First-principles data

1. electron-induced loss of a singly charged iodine cation from gas-phase TaCl₄I leaving neutral TaCl₄ and 2 free electrons: r2SCAN-D4//ωB97X-D3(BJ) (remark: not checked against measurements; includes a large, rough spin-orbit shift) thermodynamic threshold energy at 0 K 12.66 eV
2. gas-phase dissociative ionization e⁻ + HfCp2Br2 → HfCp2Br + Br⁺ + 2 e⁻: r2SCAN-D4//ωB97X-D3(BJ) (remark: not checked against measurements) thermodynamic threshold energy at 0 K 15.74 eV
3. the gas-phase dissociative electron attachment e⁻ + SiMe3(OPh) → SiMe3 + OPh⁻: ωB97M-V//ωB97X-D3(BJ) (remark: not checked against measurements) thermodynamic threshold energy at 0 K 2.21 eV
4. gas-phase dissociative electron attachment e⁻ + MeSO3H → CH3SO2⁻ + OH, parent molecule: methanesulfonic acid: B2GP-PLYP-D3(BJ)//ωB97X-D3(BJ) (remark: not checked against measurements) thermodynamic threshold energy at 0 K 1.26 eV
5. the gas-phase dissociative ionization e⁻ + Te(vinyl)Cl → Te(vinyl)⁺ + Cl + 2 e⁻: ωB97M-V//ωB97X-D3(BJ) (remark: not checked against measurements) thermodynamic threshold energy at 0 K 10.84 eV
6. electron-induced loss of a singly charged iodine cation from gas-phase IrI₃ leaving neutral IrI₂ and 2 free electrons: r2SCAN-D4//ωB97X-D3(BJ) (remark: not checked against measurements; includes a large, rough spin-orbit shift; a ground state's spin is unsure) thermodynamic threshold energy at 0 K 11.87 eV
7. gas-phase dissociative electron attachment e⁻ + ZnCl2(NMe3) → ZnCl2⁻ + NMe3: r2SCAN-D4//ωB97X-D3(BJ) (remark: not checked against measurements) thermodynamic threshold energy at 0 K -0.11 eV
8. the gas-phase dissociative ionization e⁻ + Zn(allyl)Cl → Zn(allyl)⁺ + Cl + 2 e⁻: B2GP-PLYP-D3(BJ)//ωB97X-D3(BJ) (remark: not checked against measurements) thermodynamic threshold energy at 0 K 11.38 eV